Simulation summary

1. layered hexagonal (held flat) BeO with Zn on 50% of the cation sites, stress-free, one quasi-random Be24Zn24O48 cell: r²SCAN+rVV10 average Bader charge of Be 1.76 e, average Bader charge of Zn 1.31 e, average Bader charge of O -1.53 e